Computed values

PBE gives a sheet of SnPtSe4 in C2/c (1 layer) (remark: doubtful: it includes the strain energy of another functional's geometry) a formation energy of -0.41 eV atom⁻¹.

LDA predicts that ZrSnS₄ in Imma (remark: doubtful: the gap is so narrow that the bands may be inverted) has an orientationally averaged effective hole mass (harmonic average) of 0.582 m₀.

RPBE predicts that As substituting for C in Si2CGe in R3m (1 in 7) has a near-Fermi-level density of states (DOS, window half-width ≈ 0.4 eV) of 0.200 states/eV per atom.

SevenNet-l3i5 (machine-learned potential) predicts that the (001) surface plane of scheelite ZrGeO₄ (slab thickness = 10.5 Å) has a surface energy γ of 0.89 J m-2.